VGeAs (P4/nmm, tetragonal) / DFT (r2SCAN) / V 3d PDOS at E_F (states/eV/V atom) 0.65 / Ge 4s PDOS at E_F (states/eV/Ge atom) 0.004 / Ge 4p PDOS at E_F (states/eV/Ge atom) 0.043 / As 4s PDOS at E_F (states/eV/As atom) 0.005 / As 4p PDOS at E_F (states/eV/As atom) 0.092
Sc4Ir2Au (R-3m, rhombohedral) / DFT (r2SCAN) / Sc 3d PDOS at E_F (states/eV/Sc atom) 0.42 / Ir 5d PDOS at E_F (states/eV/Ir atom) 0.12 / Au 5d PDOS at E_F (states/eV/Au atom) 0.046
TiTaFeIr (F-43m, cubic) / DFT (r2SCAN) / Ti 3d PDOS at E_F (states/eV/Ti atom) 0.68 / Ta 5d PDOS at E_F (states/eV/Ta atom) 0.64 / Fe 3d PDOS at E_F (states/eV/Fe atom) 0.37 / Ir 5d PDOS at E_F (states/eV/Ir atom) 0.33
Mg3AuSn (Pmma, orthorhombic) / DFT (r2SCAN) / Au 5d PDOS at E_F (states/eV/Au atom) 0.040 / Sn 5s PDOS at E_F (states/eV/Sn atom) 0.069 / Sn 5p PDOS at E_F (states/eV/Sn atom) 0.46
Y5NS4 (I4/mmm, tetragonal) / DFT (r2SCAN) / Y 4d PDOS at E_F (states/eV/Y atom) 0.55 / N 2p PDOS at E_F (states/eV/N atom) 0.059 / S 3p PDOS at E_F (states/eV/S atom) 0.070
MoNiP2 (P63/mmc, hexagonal) / DFT (r2SCAN) / Mo 4d PDOS at E_F (states/eV/Mo atom) 0.38 / Ni 3d PDOS at E_F (states/eV/Ni atom) 0.30 / P 3p PDOS at E_F (states/eV/P atom) 0.12
Cu2NiTe4 (Imma, orthorhombic) / DFT (r2SCAN) / Cu 3d PDOS at E_F (states/eV/Cu atom) 0.27 / Ni 3d PDOS at E_F (states/eV/Ni atom) 0.65 / Te 5s PDOS at E_F (states/eV/Te atom) 0.026 / Te 5p PDOS at E_F (states/eV/Te atom) 0.74
FeV4S8 (P63/mmc, hexagonal) / DFT (r2SCAN) / Fe 3d PDOS at E_F (states/eV/Fe atom) 0.13 / V 3d PDOS at E_F (states/eV/V atom) 0.24 / S 3p PDOS at E_F (states/eV/S atom) 0.023
NbInSb (Fddd, orthorhombic) / DFT (r2SCAN) / Nb 4d PDOS at E_F (states/eV/Nb atom) 0.86 / In 5s PDOS at E_F (states/eV/In atom) 0.014 / In 5p PDOS at E_F (states/eV/In atom) 0.30 / Sb 5s PDOS at E_F (states/eV/Sb atom) 0.021 / Sb 5p PDOS at E_F (states/eV/Sb atom) 0.20
Ti2Ta4W (P-1) / DFT (r2SCAN) / Ti 3d PDOS at E_F (states/eV/Ti atom) 1.27 / Ta 5d PDOS at E_F (states/eV/Ta atom) 0.85 / W 5d PDOS at E_F (states/eV/W atom) 0.57
LiMgGe (Pmmn, orthorhombic) / DFT (r2SCAN) / Ge 4s PDOS at E_F (states/eV/Ge atom) 0.021 / Ge 4p PDOS at E_F (states/eV/Ge atom) 0.35
La6Bi2SbTe3 (C2/m, monoclinic) / r2SCAN+rVV10 / Te 5s PDOS at E_F (states/eV/Te atom) 0.004 / Te 5p PDOS at E_F (states/eV/Te atom) 0.058